DFT results

Calculations on FeB-type CuLa with r2SCAN meta-GGA yield a formation energy of -0.16 eV per atom.

With HSE06 hybrid DFT, we obtain for brownmillerite-type In2Sr2O5 a formation energy of -2.15 eV per atom.

With HSE06 hybrid DFT, we obtain for TlLaO3 (P21/m) a formation energy of -2.05 eV per atom.

Calculations on HfZrC2 (P4/mmm) with r2SCAN meta-GGA yield a formation energy of -1.04 eV per atom.

Calculations on Sm3RbF10 (Fm-3m) with r2SCAN meta-GGA yield a formation energy of -4.28 eV per atom.

With r2SCAN meta-GGA, we obtain for PtMgO3 (R3c) a formation energy of -1.57 eV per atom.

With r²SCAN+rVV10, we obtain for AlMn2 (I4/mmm) a formation energy of -0.20 eV per atom.

Calculations on Ga5PtY (P4/mmm) with r2SCAN meta-GGA yield a formation energy of -0.60 eV per atom.

With r²SCAN+U, we obtain for Sc4GeTe4 (C2/m) a formation energy of -1.33 eV per atom.

With r²SCAN+rVV10, we obtain for GaIn7As8 (F-43m) a formation energy of -0.36 eV per atom.

With r²SCAN+rVV10, we obtain for Mn2BiSrO6 (I4mm) a formation energy of -2.23 eV per atom.

With r2SCAN meta-GGA, we obtain for Zn2SrO3 (Cmc2_1) a formation energy of -2.07 eV per atom.

With r2SCAN meta-GGA, we obtain for SnCuLi2 (F-43m) a formation energy of -0.33 eV per atom.

Calculations on Zr2HfN (P6_3/mmc) with r2SCAN meta-GGA yield a formation energy of -0.97 eV per atom.

Calculations on Cd2GeO4 (Pnma) with HSE06 hybrid DFT yield a formation energy of -1.39 eV per atom.

Calculations on Cu4MgSc3 (P4/mmm) with r2SCAN meta-GGA yield a formation energy of -0.22 eV per atom.

Calculations on In2MgY3 (Cmmm) with r2SCAN meta-GGA yield a formation energy of -0.49 eV per atom.

With r2SCAN meta-GGA, we obtain for HgCu2O4 (C2/m) a formation energy of -0.47 eV per atom.

Calculations on Sc2SiSe (Cmcm) with r2SCAN meta-GGA yield a formation energy of -1.37 eV per atom.

Calculations on Ga2Ni6Ho3 (Im-3m) with r2SCAN meta-GGA yield a formation energy of -0.57 eV per atom.

With HSE06+D3, we obtain for WS2 (P63/mmc) a formation energy of -0.91 eV per atom. Experimentally, WS2 (P63/mmc) has a formation enthalpy of -259.4 kJ/mol (C7, 298.15 K).

With r²SCANh, we obtain for Ga2BaSiS6 (P1) a formation energy of -1.26 eV per atom.

Calculations on SrBa2SeO6 (Fm-3m) with r2SCAN meta-GGA yield a formation energy of -2.32 eV per atom.

Calculations on La5GeTe4 (I4/m) with r²SCAN+rVV10 yield a formation energy of -1.73 eV per atom.

With r²SCAN+rVV10, we obtain for Cu2TeS (P-4m2) a formation energy of -0.18 eV per atom.

With r2SCAN meta-GGA, we obtain for tetragonal Na3PS4 a formation energy of -1.06 eV per atom.

With r2SCAN meta-GGA, we obtain for Zr5Sb3S (P6_3/mcm) a formation energy of -1.06 eV per atom.

With r2SCAN meta-GGA, we obtain for GaMg2CuS4 (Pmn2_1) a formation energy of -1.16 eV per atom.

With r2SCAN meta-GGA, we obtain for Al2MoTi3 (P-3m1) a formation energy of -0.42 eV per atom.

Calculations on Sb2AsS2 (C2/m) with r2SCAN meta-GGA yield a formation energy of -0.21 eV per atom.

With r²SCAN+rVV10, we obtain for PtNa2Se2 (Cmc2_1) a formation energy of -0.95 eV per atom.

Calculations on Fe5Ga3 (I4/mmm) with r2SCAN meta-GGA yield a formation energy of -0.03 eV per atom.